| crystal | space group | theory | result |
|---|---|---|---|
| Ti3PtAl4 | Pm, no. 6 | PBEsol | D_calc 6.059 g/cm3; mean distance to the closest neighbouring atom 2.661 Å; a-axis length 5.143 Å; b lattice parameter 4.403 Å; unit-cell parameter c 5.436 Å; conventional-cell β 96.12 deg |
| In3Ag5O4 | Cmmm, no. 65 | PBE | D_calc 7.425 g/cm3; mean distance to the closest neighbouring atom 2.348 Å; a-axis length 6.426 Å; b lattice parameter 7.762 Å; unit-cell parameter c 8.499 Å; average Ag-site bond length (2 nearest neighbors) 2.488 Å |